DFT results

low-density amorphous InGaZnO4 (4.75 g/cm³), Zn atom (neighbours O at 1.94, 1.96 and 1.98 Å; H at 1.64 Å; nearest metal Zn at 2.85 Å; 1.64 Å from the defect) at interstitial H (charge -1; as H on metal; nearest metals Zn at 1.6 Å, In at 2.1 Å, Zn at 2.1 Å, Ga at 3.0 Å and In at 3.2 Å) / HSE06 ΔSCF on r²SCAN geometries (remark: not checked against measurements; a learned potential made the glass; usually not the lowest form at this charge; without the cell's charged background, about 0.2 eV higher per unit of positive charge) / ΔBE(Zn 2p) relative to the Zn mean in the defect-free film: -0.28 eV